According to PBEsol on HSE06 geometries, Hg on Hf's site in monoclinic HfO2 (space group P21/c) (charge -1, spin 1/2, about C1 symmetry, nucleus: O with 3 Hf at 2.14 to 2.21 Å and 1 Hg at 2.21 Å, 4.36 Å from the atom with the most spin) has an a_iso(¹⁷O) of -24.1 MHz, a ¹⁷O anisotropic hfi parameter (A∥ − a)/2 of -17.5 MHz, a ¹⁷O quadrupole coupling constant of -3.53 MHz and a Voronoi atomic spin population ρ of 0.109 electrons.